Computed values

tetragonal Mn5GeB2 (#140) was studied in r²SCAN, where its principal component of the electric field gradient at the germanium site equals 3.79 ×10²¹ V/m², its germanium electric field gradient (EFG) asymmetry parameter equals 0.00, its magnitude of CQ(Ge) equals 18.0 MHz, its highest ν_NQR(Ge) equals 2.99 MHz, its principal component of the electric field gradient at the boron site equals 0.36 ×10²¹ V/m² and its boron electric field gradient (EFG) asymmetry parameter equals 0.30.

orthorhombic Sr6Ag5Ga (#71) was studied in r²SCAN, where its principal component of the electric field gradient at the gallium site equals 1.49 ×10²¹ V/m², its gallium electric field gradient (EFG) asymmetry parameter equals 0.06, its magnitude of CQ(Ga) equals 6.18 MHz and its highest ν_NQR(Ga) equals 3.09 MHz.